First-principles data

[DFT-r2SCAN] Au4In2Sn (R-3m, no. 166): ρλ product along the least favorable axis = 13.9 ×10⁻¹⁶ Ω m²